Calculated properties

We ran HSE06 on r2SCAN geometries on a Zn atom (bonded to 3 O at 1.85 to 1.93 Å) in In-Ga-Zn oxide (amorphous, 1:3:6 metal atomic ratio) (defect-free, quenched sample 2) (remark: such values missed their lab check; a learned potential made the glass) and found that its quadrupole coupling C_Q of ⁶⁷Zn is 56.0 MHz.
We ran DFT (r2SCAN) on a Zn atom (bonded to 4 O; 3.39 Å from the defect) at an O vacancy (charge 0; the missing O was bonded to 1 In, 1 Ga and 1 Zn; nearest metals In at 1.4 Å, Ga at 1.4 Å, Zn at 2.6 Å, Zn at 3.4 Å and Zn at 3.5 Å) in low-density amorphous InGaZnO4 (5.24 g/cm³) (remark: such values missed their lab check; a learned potential made the glass; the sign means little, as η is near 1) and found that its quadrupole coupling C_Q of ⁶⁷Zn is -23.2 MHz and its field-gradient asymmetry η is 0.90.
When a Zn atom (bonded to 5 O at 1.97 to 2.26 Å) in a-InZnO (In:Zn = 1:1) (defect-free, quenched sample 4) is calculated with LAK on r2SCAN geometries (remark: such values missed their lab check; a learned potential made the glass), the quadrupole coupling C_Q of ⁶⁷Zn is 29.0 MHz.
We ran HSE06 on r2SCAN geometries on a Zn atom (bonded to 4 O; 3.69 Å from the defect) at interstitial H (charge -1; as a hydroxyl; nearest metals Zn at 2.3 Å, In at 2.6 Å, Ga at 2.7 Å, In at 2.8 Å and Ga at 2.8 Å) in In-Ga-Zn oxide (amorphous, 1:1:4 metal atomic ratio) (remark: such values missed their lab check; a learned potential made the glass; it may ionize in a larger cell; metals trap two of the electrons, and in HSE06 such forms are almost never as stable as charge +1) and found that its quadrupole coupling C_Q of ⁶⁷Zn is 23.9 MHz.
We ran DFT (r2SCAN) on a Zn atom (neighbours O at 1.91, 1.91 and 1.98 Å; H at 1.74 Å; nearest metal Zn at 3.03 Å; 1.74 Å from the defect) at an O vacancy holding one H (charge +1; as H on metal; the missing O was bonded to 3 In and 1 Zn; nearest metals Zn at 1.9 Å, In at 2.1 Å, In at 2.5 Å, In at 2.6 Å and Zn at 3.5 Å) in In-Ga-Zn oxide (amorphous, 2:1:1 metal atomic ratio) (remark: such values missed their lab check; a learned potential made the glass) and found that its quadrupole coupling C_Q of ⁶⁷Zn is -18.0 MHz and its field-gradient asymmetry η is 0.87.
When a Zn atom (bonded to 4 O at 1.92 to 2.06 Å) in In-Ga-Zn oxide (amorphous, 2:2:1 metal atomic ratio) (defect-free, quenched sample 7) is calculated with DFT (r2SCAN) (remark: such values missed their lab check; a learned potential made the glass), the quadrupole coupling C_Q of ⁶⁷Zn is 16.0 MHz and the field-gradient asymmetry η is 0.72.
When a Zn atom (bonded to 4 O at 1.95 to 2.04 Å) in In-Ga-Zn oxide (amorphous, 3:1:2 metal atomic ratio) (defect-free, quenched sample 1) is calculated with HSE06 on r2SCAN geometries (remark: such values missed their lab check; a learned potential made the glass), the quadrupole coupling C_Q of ⁶⁷Zn is -15.8 MHz.
We ran HSE06 on r2SCAN geometries on a Zn atom (bonded to 4 O; 3.92 Å from the defect) at interstitial H (charge -1; as H on metal; nearest metals In at 1.9 Å, In at 2.0 Å, Zn at 3.1 Å, Zn at 3.2 Å and In at 3.3 Å) in In-Ga-Zn oxide (amorphous, 2:1:2 metal atomic ratio) (remark: such values missed their lab check; a learned potential made the glass; the structure isn't a minimum in HSE06; usually not the lowest form at this charge) and found that its quadrupole coupling C_Q of ⁶⁷Zn is 27.8 MHz.
When a Zn atom (bonded to 4 O at 1.96 to 2.01 Å) in a-InZnO (In:Zn = 5:1) (defect-free, quenched sample 1) is calculated with HSE06 on r2SCAN geometries (remark: such values missed their lab check; a learned potential made the glass), the quadrupole coupling C_Q of ⁶⁷Zn is -14.9 MHz.
When a Zn atom (bonded to 4 O at 1.89 to 2.06 Å) in In-Ga-Zn oxide (amorphous, 4:1:1 metal atomic ratio) (defect-free, quenched sample 3) is calculated with LAK on r2SCAN geometries (remark: such values missed their lab check; a learned potential made the glass), the quadrupole coupling C_Q of ⁶⁷Zn is -22.5 MHz.
We ran LAK on r2SCAN geometries on a Zn atom (bonded to 4 O at 1.92 to 2.22 Å) in In-Ga-Zn oxide (amorphous, 1:3:2 metal atomic ratio) (defect-free, quenched sample 7) (remark: such values missed their lab check; a learned potential made the glass) and found that its quadrupole coupling C_Q of ⁶⁷Zn is 36.7 MHz.
We ran HSE06 on r2SCAN geometries on a Zn atom (bonded to 4 O; 3.92 Å from the defect) at an O vacancy (charge 0; the missing O was bonded to 1 In and 3 Zn; nearest metals Zn at 1.6 Å, Zn at 1.8 Å, In at 1.9 Å, Zn at 3.1 Å and Zn at 3.2 Å) in a-InZnO (In:Zn = 1:3) (remark: such values missed their lab check; a learned potential made the glass; it may ionize in a larger cell) and found that its quadrupole coupling C_Q of ⁶⁷Zn is 27.8 MHz.
We ran HSE06 on r2SCAN geometries on a Zn atom (bonded to 4 O; 3.15 Å from the defect) at an O vacancy (charge +2; the missing O was bonded to 3 In and 1 Zn; nearest metals Zn at 2.3 Å, In at 2.3 Å, In at 2.4 Å, In at 2.7 Å and Zn at 3.1 Å) in In-Ga-Zn oxide (amorphous, 10:1:1 metal atomic ratio) (remark: such values missed their lab check; a learned potential made the glass; the sign means little, as η is near 1) and found that its quadrupole coupling C_Q of ⁶⁷Zn is 18.1 MHz.
When a Zn atom (neighbours O at 1.94, 1.95, 1.97 and 2.23 Å; nearest metal Zn at 3.03 Å; 2.9 Å from the defect) at interstitial H (charge +1; as a hydroxyl; nearest metals Zn at 2.6 Å, Zn at 2.6 Å, In at 2.6 Å, Zn at 2.8 Å and Zn at 2.8 Å) in amorphous In-Ga-Zn oxide (In:Ga:Zn = 5:1:6) is calculated with HSE06 on r2SCAN geometries (remark: such values missed their lab check; a learned potential made the glass; includes a lasting rearrangement of the glass), the quadrupole coupling C_Q of ⁶⁷Zn is 25.9 MHz and the field-gradient asymmetry η is 0.17.
When a Zn atom (bonded to 4 O and 1 H; to 4 O without the defect; 1.86 Å from the defect) at an O vacancy holding one H (charge -1; as H on metal; the missing O was bonded to 4 Zn; nearest metals Zn at 1.8 Å, Zn at 1.9 Å, Zn at 2.1 Å, Zn at 2.7 Å and Zn at 3.1 Å) in a-InZnO (In:Zn = 1:5) is calculated with LAK on r2SCAN geometries (remark: such values missed their lab check; a learned potential made the glass; it may ionize in a larger cell; metals trap two of the electrons, and in HSE06 such forms are almost never as stable as charge +1), the quadrupole coupling C_Q of ⁶⁷Zn is 6.8 MHz.
We ran HSE06 on r2SCAN geometries on a Zn atom (bonded to 4 O; 3.19 Å from the defect) at interstitial H (charge -1; as a hydroxyl; nearest metals Zn at 2.3 Å, Zn at 2.5 Å, Zn at 2.7 Å, In at 2.7 Å and In at 2.8 Å) in In-Ga-Zn oxide (amorphous, 4:2:3 metal atomic ratio) (remark: such values missed their lab check; a learned potential made the glass; it may ionize in a larger cell; metals trap two of the electrons, and in HSE06 such forms are almost never as stable as charge +1) and found that its quadrupole coupling C_Q of ⁶⁷Zn is 22.7 MHz.
When a Zn atom (bonded to 4 O; 2.60 Å from the defect) at interstitial H (charge +1; as a hydroxyl; nearest metals Zn at 2.4 Å, Zn at 2.6 Å, Zn at 2.6 Å, Zn at 3.0 Å and Ga at 3.0 Å) in a-GaZnO (Ga:Zn = 1:5) is calculated with HSE06 on r2SCAN geometries (remark: such values missed their lab check; a learned potential made the glass), the quadrupole coupling C_Q of ⁶⁷Zn is -24.9 MHz.
When a Zn atom (bonded to 4 O; 3.22 Å from the defect) at an O vacancy holding one H (charge -1; as H on metal; the missing O was bonded to 1 In, 1 Ga and 2 Zn; nearest metals In at 1.7 Å, In at 2.1 Å, Zn at 2.2 Å, Ga at 2.7 Å and Zn at 3.2 Å) in In-Ga-Zn oxide (amorphous, 1:1:2 metal atomic ratio) is calculated with HSE06 on r2SCAN geometries (remark: such values missed their lab check; a learned potential made the glass; metals trap two of the electrons, and in HSE06 such forms are almost never as stable as charge +1; includes a lasting rearrangement of the glass), the quadrupole coupling C_Q of ⁶⁷Zn is 14.2 MHz.
We ran HSE06 on r2SCAN geometries on a Zn atom (bonded to 4 O at 1.90 to 2.14 Å) in a-InZnO (In:Zn = 2:1) (defect-free, quenched sample 1) (remark: such values missed their lab check; a learned potential made the glass) and found that its quadrupole coupling C_Q of ⁶⁷Zn is -26.3 MHz.
We ran DFT (r2SCAN) on a Zn atom (bonded to 4 O; 3.39 Å from the defect) at interstitial H (charge -1; as H on metal; nearest metals Ga at 1.6 Å, Ga at 2.0 Å, Zn at 2.6 Å, Zn at 3.1 Å and In at 3.3 Å) in In-Ga-Zn oxide (amorphous, 2:1:3 metal atomic ratio) (remark: such values missed their lab check; a learned potential made the glass; usually not the lowest form at this charge) and found that its quadrupole coupling C_Q of ⁶⁷Zn is 16.0 MHz and its field-gradient asymmetry η is 0.20.
We ran r2SCAN with semicore states on a Zn atom (bonded to 5 O at 1.97 to 2.12 Å) in amorphous In-Ga-Zn oxide (In:Ga:Zn = 1:4:1) (defect-free, quenched sample 2) (remark: such values missed their lab check; a learned potential made the glass) and found that its quadrupole coupling C_Q of ⁶⁷Zn is 15.8 MHz.